Calculated properties

According to HISS, Al5 In1 Pt4 (Cm, no. 8) has a density of states N(E) averaged over approximately EF ± 0.4 eV of 0.154 states/eV per atom.
At the LAK level, C4 Nb1 V5 (P4/m, no. 83) shows a density of states N(E) averaged over approximately EF ± 0.4 eV of 0.507 states/eV per atom and an enthalpy of mixing ΔH_mix from the P4/mbm end members Nb3C2 and V3C2 of 102.9 meV/atom.
At the DFT-HSE06 level, iridium-site platinum (Pt_Ir) (4-fold site) in Ba1 Ir2 Sn2 (Cmme, no. 67) (1/12 substitution) shows a density of states N(E) averaged over approximately EF ± 0.4 eV of 0.484 states/eV per atom.
At the r²SCAN+SOC level, nickel-site germanium (Ge_Ni) in CuAl2-type Ta2Ni (25% Ge doping) shows a density of states N(E) averaged over approximately EF ± 0.4 eV of 0.737 states/eV per atom.
According to DFT-PBEsol, nickel-site magnesium (Mg_Ni) in δ-Al3Ni2 (P-3m1, no. 164) (1/12 substitution) has a density of states N(E) averaged over approximately EF ± 0.4 eV of 0.268 states/eV per atom.
At the MS1 level, Zn substituting for Si (5-fold site) in NpIr2Si2 (P4/nmm) (25% Zn) (remark: not the ground state) shows a density of states N(E) averaged over approximately EF ± 0.4 eV of 1.022 states/eV per atom, a spin polarisation near the Fermi level of 48.80 %, a total spin magnetic moment of the cell of 6.759 Bohr magnetons and a largest single-site spin moment (m_max) of 3.452 Bohr magnetons.
At the r²SCAN+SOC level, tellurium-site antimony (Sb_Te) (site 3 of 4) in Mo1 Nb2 Se2 Te4 (P3m1, no. 156) (1/16 substitution) (remark: doubtful: the cells may differ in a second way, such as a distortion that only some of them made, so their differences needn't come from the stated change) shows a density of states N(E) averaged over approximately EF ± 0.4 eV of 0.566 states/eV per atom.
According to DFT-PBEsol, Mo substituting for Zr in Zr2Zn3In3 (Pmmm) (1 in 8) has a density of states N(E) averaged over approximately EF ± 0.4 eV of 0.300 states/eV per atom.
At the DFT-PBEsol level, pyrite-type palladium diselenide shows a density of states N(E) averaged over approximately EF ± 0.4 eV of 0.561 states/eV per atom.
At the optB88-vdW level, neutral antisite strontium on the magnesium sublattice (Sr_Mg) in Mg2 N1 Sr6 (Fm-3m, no. 225) (supercell of 36 atoms) shows a density of states N(E) averaged over approximately EF ± 0.4 eV of 0.958 states/eV per atom.
According to BLYP, barium-site rubidium (Rb_Ba) in Ba1 Bi3 Ti1 (P6_3/mmc, no. 194) (1/6 substitution) has a density of states N(E) averaged over approximately EF ± 0.4 eV of 0.656 states/eV per atom.
At the DFT-r2SCAN level, La5 Mg6 Sr1 (Immm, no. 71) shows a density of states N(E) averaged over approximately EF ± 0.4 eV of 1.000 states/eV per atom.